Calculated properties

1. Al₂NP in R3m, rhombohedral, neutral Alᵢ defect, 28 atoms per supercell: r2SCAN largest host-atom relaxation distance 0.695 Å
2. B20 CoSi in P213, neutral Si vacancy, 32-atom cell: r2SCAN largest host-atom relaxation distance 0.080 Å
3. lanthanum yttriate (LaYO₃) in P3m1, trigonal, neutral Laᵢ defect, 30 atoms per supercell: PBEsol largest host-atom relaxation distance 0.337 Å
4. monoclinic LiYO2 in P21/c, neutral O vacancy (4-fold site), 32-atom cell: PBE largest host-atom relaxation distance 0.098 Å
5. Ga5AlN6 in Cm, neutral Cu interstitial, 36-atom cell: PBEsol largest host-atom relaxation distance 0.143 Å
6. Ta2WMoAl12 in Pmmm, neutral O interstitial, 32-atom cell: PBEsol largest host-atom relaxation distance 0.249 Å
7. GeSiO₄ in I4̄, tetragonal, neutral Hᵢ defect, (001)-oriented, in-plane biaxial strain of -2%, supercell size 30 atoms: PBEsol largest host-atom relaxation distance 0.581 Å
8. MgZn₂O₃ in P3m1, trigonal, neutral Znᵢ defect, 36 atoms per supercell: PBEsol largest host-atom relaxation distance 1.301 Å
9. LuThAl₆ in P6̄m2, hexagonal, neutral Nᵢ defect, 24 atoms per supercell: r2SCAN largest host-atom relaxation distance 0.155 Å
10. cadmium(II) telluride (CdTe), neutral Teᵢ defect, 32 atoms per supercell: PBE largest host-atom relaxation distance 1.448 Å
11. Zr4CN3 in C2/m, neutral N interstitial, 32-atom cell: r2SCAN largest host-atom relaxation distance 0.580 Å
12. CdZnTe2 in P-4m2, neutral O interstitial, 32-atom cell: r2SCAN largest host-atom relaxation distance 0.592 Å